{"formula": "tetradymite-type Bi2Te2Se", "sg": "No. 166", "xc": "PBE with spin-orbit coupling", "E_g (PBE+SOC) [eV]": 0.20}
{"formula": "Pt2Ge", "sg": "I4/mmm", "xc": "r²SCAN, from the optical spectrum", "plasma frequency ω_p of the free electrons [eV]": 7.17}
{"formula": "InSn2Cl5", "sg": "No. 14", "xc": "r²SCAN+rVV10 with independent particles and HSE06's gap, where absorption reaches 1 per μm", "photon energy at α = 1 × 10⁴ cm⁻¹ [eV]": 3.41}
{"formula": "Re4Pt3", "sg": "No. 123", "xc": "time-dependent LDA", "position of the main maximum of −Im(1/ε) in TD-DFT [eV]": 29.4}